HfZr4Zn5 (P4/mmm), +1.6% uniaxial strain along [100], other dimensions held by r²SCAN+SOC => density of states within about 0.2 eV of the Fermi level 0.260 states/eV per atom
La4PTe2Se (P2/m, #10) by r2SCAN => volume 31.1 Å³ per atom
Si2HCl5 (P21/c, #14), external pressure of 1.5 GPa by HSE06+D3(BJ) => volume 22.8 Å³ per atom
Ag2CuPS4 (Aem2, #39) by PBEsol => formation energy -0.24 eV per atom
CeTeF (P63/mmc, #194) by SevenNet-l3i5 (machine-learned potential) => shear modulus (Hill average) 31.26 GPa, Young's modulus (Hill average) 77.95 GPa, elastic constant C11 108.3 GPa, elastic constant C12 49.30 GPa, elastic constant C13 23.45 GPa, elastic constant C33 71.59 GPa
Ag10Au2In3Bi (Pmmm) by TM (remark: doubtful: it includes the strain energy of another functional's geometry) => formation energy -0.05 eV per atom
CsMg3ZnPAs2 (Pmm2, #25), -1.5% biaxial strain parallel to (010), zero out-of-plane strain by r2SCAN => mean distance to the nearest neighbour 2.710 Å, shortest distance from Zn to its first shell of neighbours 2.470 Å, longest distance from Zn to its first shell of neighbours 3.165 Å
Fe6PtPd (Fm-3m, #225), ε_[001] = +1%, uniaxial by PBEsol+DMFT => calculated band gap 0.00 eV
Co7Al (Fm-3m, #225), under biaxial strain of +1.6% in the (001) plane by EAM (force field) => volume 11.8 Å³ per atom
Fr3KBr4 (Cmmm, #65), ε_[010] = -1.5%, uniaxial by PBEsol => volume 45.4 Å³ per atom
KHCl2 (P21/m, #11) by r²SCAN+rVV10 => lowest optical phonon at the zone centre (negative if imaginary) 42.59 cm⁻¹
CrNiCo4Al2 (R-3m) by HSE06 => net magnetic moment 1.32 μB per atom
PbSiCSn (Pmm2, #25) by r2SCAN => volume 21.6 Å³ per atom
BaY2O2 (I4/mmm, #139) by SCAN (remark: doubtful: it includes the strain energy of another functional's geometry) => formation energy -2.58 eV per atom
CoCuIn (I4mm, #107), external pressure of 8 GPa by HISS => density of states within about 0.2 eV of the Fermi level 0.224 states/eV per atom, mean Fermi velocity 9.784 10⁵ m/s
C16H10ZnN4O2 (P-1), at 6 GPa by rVV10 => volume 8.2 Å³ per atom
YbHg2P2 (P-3m1, #164) by WC (remark: doubtful: the average over energy may be far from the value at the Fermi level itself, and can even change the other way) => density of states within about 0.2 eV of the Fermi level 0.499 states/eV per atom
Cs2CAs2 (I4/mmm, #139) by PET-MAD-S 1.6 (machine-learned potential) => lowest optical phonon at the zone centre (negative if imaginary) -28.46 cm⁻¹
BaCo2Si (P63/mmc), -3.6% biaxial strain in the (0001) plane, other dimensions held by LDA => net magnetic moment 0.00 μB per atom
In3Ga4BN8 (P3m1, #156) by GFN1-xTB (tight binding) => volume 13.4 Å³ per atom
BaYLiSe3 (P21/m, #11) by B1WC => calculated smallest direct gap 2.315 eV
Fe3Zn (Fm-3m, #225) by MACE-MPA-0 (machine-learned potential) => formation energy 0.05 eV per atom
tristrontium dinitride (Sr3N2) (C2/m, #12), ε = +3% along [100], all other strain components zero by PBEsol => mean electron effective mass 0.22 electron masses
B7NSb6 (I-4m2, #119) by LDA (remark: doubtful: it includes the strain energy of another functional's geometry) => formation energy 0.49 eV per atom